Compound; Space group; Case; Method; Remark; Result
vacant O site near the interface of amorphous Al2O3 on bixbyite-phase In2O3(001); -; 4.7 Å into the bixbyite In2O3 from interface 1, total charge +2, reaction: H in the O vacancy + H on a nearby anion → the vacancy + H2; HSE06 hybrid DFT; "one path at one site in one model; the H2 is bound to the site; not checked against measurements"; "barrier for the forward reaction 0.98 eV; reverse barrier 0.03 eV; reaction energy (negative = exothermic) 0.95 eV"
H-terminated Si0.75Ge0.25(001)-(2×1) apart from the reaction site, pseudomorphically strained to Si (−1.0%); -; reaction Cl* + H* → HCl(g) (recombinative desorption) at the two atoms of one dimer (Ge-Cl and Ge-H), 2.36 nm² cell; rev-vdW-DF2//r2SCAN+rVV10; "not checked against measurements; one random arrangement of the alloy"; "reaction energy with products at infinite separation 1.83 eV; ΔEr to the adsorbed product state, prior to desorption 1.56 eV; energy cost of desorbing the gaseous product from the surface 0.27 eV"
polar orthorhombic (Pca21) Hf0.5Zr0.5O2 with Ca on 3.12% of the cation sites, compensating vacancies on 1.56% of the O sites and uncompensated vacancies on 1.56% of the O sites; -; stress-free, one quasi-random Zr16Hf15CaO62 cell, uniform polarization reversal with the polar and spacer layers swapping roles; r2SCAN meta-GGA; "the same calculation in r2SCAN+rVV10 missed its lab check; real films switch at far lower fields"; "intrinsic coercive field from max. dE/dP along the path, forward switching 9.5 MV/cm; intrinsic switching field from the maximum slope of the energy path, backward 8.2 MV/cm"
gas-phase reaction Te(tBu)Cl → TeCl + tBu; -; -; r2SCAN-D4//PBE0-D3(BJ); spin-orbit coupling is treated only roughly; bond strength as the dissociation enthalpy at T = 298 K 177.7 kJ/mol
decomposition of adsorbed Mo(NH2)(CO)2 to adsorbed Mo(CO)2 and NH2 over the Mo/N-terminated (001) surface of β-Mo2N; -; -; optB88-vdW//rev-vdW-DF2; "this method puts whole depositions too far uphill; the surface itself rearranges"; ΔrE for separately adsorbed species 0.32 eV
single gas-phase pair of neutral Be and As atoms; -; lowest electronic state found, head-on collision, by centre-of-mass energy; scalar-relativistic LDA; not checked against measurements; "distance of closest approach r0 at E = 1000 eV 0.3119 Å; distance of closest approach r0 at E = 3000 eV 0.1878 Å"
Ir; -; diffusion of Ir-site Ru via Ir vacancies, path: the lowest for long-range travel; DFT (PBEsol); "a rival form or path lies close; this method missed its lab check"; "lowest eigenvalue of the saddle-point elastic dipole tensor relative to the orientation-averaged ground state (positive for lattice expansion) 0.6 eV; middle eigenvalue of ΔP = P_saddle − ⟨P_ground state⟩, with ⟨ ⟩ the average over orientations (positive for lattice expansion) 4.8 eV; largest eigenvalue of ΔPij = Pij(saddle) − ⟨Pij(ground state)⟩ averaged over orientations (positive for lattice expansion) 18.7 eV"
Co adatom layer on CoAl(110) terminated by both Al and Co atoms; -; 0.91 nm² cell; RPBE//rev-vdW-DF2; "not checked against measurements; may include the slab's own magnetism"; integral formation energy per adsorbate at 17.6 nm⁻², Co(s) reference 0.16 eV
interstitial Mo in amorphous Ta2O5; -; charge +6, Fermi level at mid-gap, mean over cells' lowest sites; r2SCAN meta-GGA; "not checked against measurements; a learned potential made the glass"; "solution energy referenced to bulk Mo -1.72 eV; solution energy relative to an isolated Mo atom -7.33 eV"
amorphous gallium zinc oxide with an atomic Ga:Zn ratio of 1:5; -; "O atom (bonded to 4 Zn; 3.27 Å from the defect) at an O vacancy (charge 0; the missing O was bonded to 4 Zn; nearest metals Zn at 1.4 Å, Zn at 1.9 Å, Zn at 1.9 Å, Ga at 3.3 Å and Zn at 3.5 Å)"; HSE06 on r2SCAN geometries; "such values missed their lab check; a learned potential made the glass"; nuclear quadrupole coupling constant C_Q of ¹⁷O 2.34 MHz
non-crystalline In–Ga–Zn oxide with [In]:[Ga]:[Zn] = 4:1:1; -; "Ga atom (bonded to 5 O; 3.08 Å from the defect) at interstitial H (charge +1; as a hydroxyl; nearest metals Ga at 2.4 Å, In at 2.7 Å, In at 2.7 Å, Ga at 2.9 Å and Ga at 3.1 Å)"; r2SCAN meta-GGA; "not checked against measurements; a learned potential made the glass; without the cell's charged background, about 0.2 eV higher per unit of positive charge; with the core hole its sign may differ"; "Ga 1s XPS binding energy shift (initial-state approximation) referenced to the mean of all Ga sites in the defect-free film 0.13 eV; initial-state gallium 1s core-electron binding energy minus that of the same atom without the defect 0.05 eV"
freestanding (10-10)-oriented α-Al2O3 (corundum structure, R-3c) film 12 cation layers thick; -; indexed on a 4.8 × 4.8 × 13.0 Å cell, with 3 NH3 taken up on each face per 62 Å² cell; r2SCAN+rVV10; not checked against measurements; "cation interlayer distance d_1,2, counted from the surface and averaged over the two sides of the slab 1.365 Å; cation interlayer distance d_2,3, counted from the surface and averaged over the two sides of the slab 1.409 Å; cation interlayer distance d_3,4, counted from the surface and averaged over the two sides of the slab 1.361 Å; cation interlayer distance d_4,5, counted from the surface and averaged over the two sides of the slab 1.375 Å; cation interlayer distance d_5,6, counted from the surface and averaged over the two sides of the slab 1.369 Å; cation interlayer distance d_6,7, counted from the surface and averaged over the two sides of the slab 1.375 Å"
intermetallic Mo3Al; Pm-3n, #223; Ru_Mo; r2SCAN meta-GGA; not checked against measurements; "E_f − E_f,min for Ru sites, Mo-rich limit bounded by zero native defect formation energy 0.32 eV; E_f − E_f,min for Ru sites, Al-rich limit bounded by zero native defect formation energy 0.00 eV; formation energy relative to the most stable Ru site, at the midpoint of the chemical potential range 0.00 eV"
beta-Si3N4; P63/m; C on Si's site next to interstitial H, charge -1, Cs symmetry; HSE06 at r2SCAN's lattice; the defect has a further local mode, which wasn't calculated; C–H bond length at the defect 1.091 Å
gas-phase reaction SiMe3Cl + NH3 → SiMe3(NH2) + HCl; -; -; r2SCAN-D4//PBE0-D3(BJ); -; enthalpy of reaction at 298 K 59.3 kJ/mol
reaction Al(Me-amd)(CH3)2* → Al(Me-amd)(CH3)* + CH3* on Ni(111); -; Me-amd: N,N'-dimethylacetamidinate; r2SCAN+rVV10//rev-vdW-DF2; this method puts whole depositions too far uphill; ΔrE for separately adsorbed species -0.45 eV